DFT results

Ta2Ru3Co3 [Pmmm] (+2.25% shear strain between [010] and [100]) was studied in PET-OMat-S (machine-learned potential), where its energy relative to the unstrained cell equals 3.321 meV/atom and its shear stress equals 3.508 GPa.

ordered MoSSe0.5Te0.5 [P3m1, trigonal] (under biaxial strain of -2.4% in the (0001) plane) was studied in PET-OMat-S+D3(BJ) (machine-learned potential), where its energy relative to the unstrained cell equals 16.48 meV/atom and its mean in-plane stress, positive in tension equals -5.747 GPa.

FeB-type titanium monosilicide [Pnma, orthorhombic] ([100] axis strained by +3%, remaining dimensions unchanged) was studied in PET-MAD-S 1.6 (machine-learned potential), where its energy relative to the unstrained cell equals 8.799 meV/atom and its uniaxial stress, positive in tension equals 6.268 GPa.

SbB7N8 [Cm, monoclinic] ([010] axis strained uniaxially by -1.5%) was studied in GFN1-xTB (tight binding), where its energy relative to the unstrained cell equals 5.309 meV/atom and its uniaxial stress, positive in tension equals -10.40 GPa.

B2NP [P3m1, trigonal] ([0001] axis strained uniaxially by +3%) was studied in r2SCAN, where its energy relative to the unstrained cell equals 15.23 meV/atom and its uniaxial stress, positive in tension equals 18.11 GPa.

Within PET-MAD-S 1.6 (machine-learned potential), the lead titanium tin oxide Pb2TiSnO6 [Fm-3m, cubic] ([110] axis strained by +2%, remaining dimensions unchanged) is found to have an energy relative to the unstrained cell of 3.300 meV/atom and a uniaxial stress, positive in tension of 3.973 GPa.

Within GFN1-xTB (tight binding), Ge5Sn [I-4m2, tetragonal] ([001] axis strained uniaxially by -0.75%) is found to have an energy relative to the unstrained cell of 0.307 meV/atom and a uniaxial stress, positive in tension of -0.435 GPa.

ordered AgLiTa1.5Nb0.5O6 [R3, rhombohedral] (under biaxial strain of -0.8% in the (0001) plane) was studied in PET-OMat-S (machine-learned potential), where its energy relative to the unstrained cell equals 0.977 meV/atom and its mean in-plane stress, positive in tension equals -1.645 GPa.

HfZrO4 [P21] (+2.4% biaxial strain in the (001) plane, other dimensions held) was studied in PET-OMAD-S (machine-learned potential), where its energy relative to the unstrained cell equals 19.93 meV/atom and its mean in-plane stress, positive in tension equals 11.68 GPa.

A 2D sheet of GeSb2SeTe3 (+2% uniaxial strain along the shortest lattice vector, other dimensions fixed) was studied in SevenNet-0 (machine-learned potential), where its energy relative to the unstrained cell equals 1.557 meV/atom and its uniaxial stress, positive in tension equals 1.113 N/m.

Within SCAN, wurtzite gallium nitride (under biaxial strain of +3% in the (11-20) plane) is found to have an energy relative to the unstrained cell of 24.66 meV/atom and a mean in-plane stress, positive in tension of 11.38 GPa.

Within PET-OMat-S+D3(BJ) (machine-learned potential), the lead cadmium selenide PbCd3Se4 [Cm, monoclinic] (under biaxial strain of +2.4% in the (100) plane) is found to have an energy relative to the unstrained cell of 5.864 meV/atom and a mean in-plane stress, positive in tension of 1.283 GPa.

the Fe-Co compound Fe4Co [Fmmm, orthorhombic] ([100] axis strained uniaxially by -1.5%) was studied in MEAM (force field), where its energy relative to the unstrained cell equals 0.998 meV/atom and its uniaxial stress, positive in tension equals -1.851 GPa.

Within PET-OMAD-S (machine-learned potential), Si5CGe4 [I-4m2, tetragonal] (under biaxial strain of +1% in the (001) plane) is found to have an energy relative to the unstrained cell of 1.775 meV/atom and a mean in-plane stress, positive in tension of 1.509 GPa.

Within PET-OMat-S+D3(BJ) (machine-learned potential), In8TeSSe6 [R3m] (-1% biaxial strain in the (0001) plane) is found to have an energy relative to the unstrained cell of 1.383 meV/atom and a mean in-plane stress, positive in tension of -0.760 GPa.

AlB2N3 [Imm2, orthorhombic] (under +2.25% shear between [010] and [001]) was studied in PBE, where its energy relative to the unstrained cell equals 3.302 meV/atom and its shear stress equals 6.381 GPa.

the cobalt nickel silicide CoNi3Si8 [Cmmm, orthorhombic] (under +6.75% shear between [100] and [001]) was studied in MACE-MPA-0 (machine-learned potential), where its energy relative to the unstrained cell equals 7.935 meV/atom and its shear stress equals 2.874 GPa.

Within MACE-MPA-0 (machine-learned potential), the Zr-W-Mo compound ZrWMo [Imma, orthorhombic] (+1% biaxial strain in (001), no Poisson relaxation) is found to have an energy relative to the unstrained cell of 4.853 meV/atom and a mean in-plane stress, positive in tension of 4.094 GPa.

Within SevenNet-l3i5+D3(BJ) (machine-learned potential), Ga4TeSe2S [P3m1] (+1% uniaxial strain along [11-20], other dimensions held) is found to have an energy relative to the unstrained cell of 0.492 meV/atom and a uniaxial stress, positive in tension of 0.614 GPa.

Mg3SeTe2 [P3m1, trigonal] (under biaxial strain of +1% in the (0001) plane) was studied in BLYP, where its energy relative to the unstrained cell equals 1.304 meV/atom and its mean in-plane stress, positive in tension equals 0.661 GPa.

Nb2CO [P-6m2, hexagonal] (under +1.5% shear between [11-20] and [1-100]) was studied in CHGNet 0.3.0 (machine-learned potential), where its energy relative to the unstrained cell equals 0.394 meV/atom and its shear stress equals 0.729 GPa.

Within SevenNet-l3i5 (machine-learned potential), Mn3NiN (manganese nickel nitride) [P-4m2, tetragonal] (under biaxial strain of -2.4% in the (001) plane) (remark: doubtful) is found to have an energy relative to the unstrained cell of 5.627 meV/atom and a mean in-plane stress, positive in tension of -4.015 GPa.

Within PBE, HfO2 (hafnium oxide) [Pbca, orthorhombic] (under biaxial strain of +2.4% in the (001) plane) (remark: doubtful) is found to have an energy relative to the unstrained cell of 17.16 meV/atom.

the lutetium gold germanide LuAuGe [P63mc, hexagonal] ([11-20] axis strained uniaxially by +0.75%) was studied in AM05, where its energy relative to the unstrained cell equals 0.497 meV/atom and its uniaxial stress, positive in tension equals 1.010 GPa.

Ga2CS [R3m, rhombohedral] ([0001] axis strained uniaxially by +1%) was studied in r²SCAN+D3(BJ), where its energy relative to the unstrained cell equals 0.682 meV/atom and its uniaxial stress, positive in tension equals 1.426 GPa.

Within GFN1-xTB (tight binding), GaAl6As6Sb [R3m, rhombohedral] (-1.5% biaxial strain in (0001), no Poisson relaxation) is found to have an energy relative to the unstrained cell of 5.060 meV/atom and a mean in-plane stress, positive in tension of -2.497 GPa.

A 2D sheet of ordered WS0.5Se1.5 (+3% in-plane uniaxial strain perpendicular to the shortest lattice vector) was studied in r2SCAN, where its energy relative to the unstrained cell equals 10.39 meV/atom and its uniaxial stress, positive in tension equals 3.532 N/m.

Within GFN1-xTB (tight binding), ordered Si0.5Ge0.5 [Pm, monoclinic] ([010] axis strained uniaxially by +1.6%) is found to have an energy relative to the unstrained cell of 1.921 meV/atom and a uniaxial stress, positive in tension of 1.597 GPa.

ZnGeO3 (zinc metagermanate) [C2/c, monoclinic] ([001] axis strained uniaxially by +3.6%) was studied in PET-OMat-S (machine-learned potential), where its energy relative to the unstrained cell equals 2.693 meV/atom and its uniaxial stress, positive in tension equals 0.451 GPa.

Within PBE+D3(BJ), rock-salt lithium chloride (under biaxial strain of -1% in the (001) plane) is found to have an energy relative to the unstrained cell of 1.241 meV/atom and a mean in-plane stress, positive in tension of -0.876 GPa.

the magnesium scandium gallium oxide MgScGaO4 [R3m, rhombohedral] (under biaxial strain of -1.5% in the (0001) plane) was studied in r2SCAN, where its energy relative to the unstrained cell equals 5.582 meV/atom and its mean in-plane stress, positive in tension equals -5.028 GPa.

ZnGeN2 [P3m1] (+2.4% biaxial strain in the (10-10) plane, other dimensions held) was studied in PBE, where its energy relative to the unstrained cell equals 13.60 meV/atom and its mean in-plane stress, positive in tension equals 7.234 GPa.